Simulation summary

Within r2SCAN, orthorhombic BeCd$_{3}$Te$_{2}$Se$_{2}$ (Cmm2, #35) is found to have a cell volume per atom of 28.5 Å³/atom.

Within HSE06, cubic MgHfNiZn (F$\bar{4}$3m, #216) is found to have a DOS near E$_{F}$ (about ±0.2 eV) of 0.424 states/eV per atom, an average Fermi velocity of 5.092 10⁵ m/s, an isotropic shear modulus μ (Hill approximation) of 53.18 GPa, an E$_{VRH}$ of 137.3 GPa, a C11 of 156.0 GPa and a C12 of 86.40 GPa.

orthorhombic HfTa$_{2}$Ge$_{2}$Si$_{4}$ (C222, #21) was studied in MACE-MPA-0 (machine-learned potential), where its B$_{0}$ equals 194 GPa.

Within PBEsol+D3(BJ), CuAgZnSiSTe3 (P1) is found to have a calculated electronic band gap of 0.23 eV.

rhombohedral Zr$_{3}$O (R$\bar{3}$c, #167) (constrained to the Zr$_{3}$N lattice) was studied in r2SCAN (remark: doubtful), where its resistivity ρ at 300 K equals 59.3 μΩ cm.

triclinic Cr$_{4}$In (P$\bar{1}$, #2) was studied in SCAN, where its DOS near E$_{F}$ (about ±0.4 eV) equals 0.711 states/eV per atom.

tetragonal TeSe$_{2}$ (P4$_{1}$2$_{1}$2, #92) was studied in PBE0-1/3, where its cell volume per atom equals 31.3 Å³/atom.

cubic ScZrNi$_{2}$ (Fm$\bar{3}$m, #225) was studied in LDA, where its lowest optical phonon frequency at Γ (imaginary shown as negative) equals 63.62 1/cm.

monoclinic Cd$_{2}$HgAsI$_{3}$ (Pm, #6) was studied in r²SCAN+D3(BJ) (remark: doubtful), where its mean clamped-ion dielectric constant equals 5.843 and its direction-averaged n(0) equals 2.417.

orthorhombic Sr$_{3}$PdAs$_{4}$ (Immm, #71) was studied in HSE12s, where its isotropic shear modulus μ (Hill approximation) equals 21.56 GPa, its E$_{VRH}$ equals 57.06 GPa, its Voigt-Reuss-Hill Poisson ratio ν$_{VRH}$ equals 0.323, its polycrystalline longitudinal elastic wave velocity v$_{l}$ equals 4.025 km/s, its speed of sound (shear waves, polycrystal) equals 2.057 km/s and its θ$_{D}$ from elastic constants equals 228.0 K.

tetragonal Sr$_{5}$Sb$_{2}$OTe (P4/mmm, #123) was studied in HSE06, where its calculated electronic band gap equals 1.51 eV.

Sn4S6TeSe (Pm) was studied in HISS+SOC (remark: doubtful), where its calculated electronic band gap equals 0.47 eV.

BiAlF6 (R-3) was studied in r2SCAN, where its average electron effective mass equals 0.97 m_e.

Within HSE06, In3Al2As5 (Imm2) is found to have a calculated electronic band gap of 1.25 eV.

Within PBEsol, rhombohedral CsGaS$_{2}$ (R$\bar{3}$m, #166) (constrained to the CsScS$_{2}$ lattice) is found to have a static k value of 23.7.

Within r2SCAN, rhombohedral TlMgZnBO$_{3}$Br$_{2}$ (R3, #146) is found to have an average electron effective mass of 0.54 m_e.

Within HSE06, tetragonal Cu$_{2}$CaGeSe$_{4}$ (I$\bar{4}$2m, #121) is found to have a calculated electronic band gap of 1.82 eV.

Within TASK, tetragonal In$_{4}$AlAs$_{5}$ (I$\bar{4}$m2, #119) (constrained to the In$_{4}$AlP$_{5}$ lattice) is found to have a calculated minimum direct energy gap of 1.682 eV.

monoclinic Sc$_{3}$In$_{2}$YN$_{6}$ (P2/m, #10) was studied in LDA, where its E$_{form}$ equals -1.44 eV per atom.

LaInAl3 (I4mm) was studied in OFR2, where its E$_{form}$ equals -0.35 eV per atom.

Within r2SCAN, rhombohedral Pb$_{3}$Hg$_{2}$S$_{3}$Te$_{2}$ (R3m, #160) is found to have a calculated electronic band gap of 0.22 eV.

trigonal ZrPtS$_{3}$Te (P3m1, #156) (+0.5% isotropic strain within the (0001) plane) was studied in r²SCAN+D3(BJ), where its calculated electronic band gap equals 0.28 eV.

Within r2SCAN, In2PSb (I-42d) (remark: without LO-TO splitting) is found to have a highest phonon wavenumber at q = 0 (without LO–TO splitting) of 309 1/cm.

Within r²SCAN+D3(BJ), monoclinic La$_{2}$SbS (C2/m, #12) is found to have a DOS near E$_{F}$ (about ±0.4 eV) of 0.438 states/eV per atom.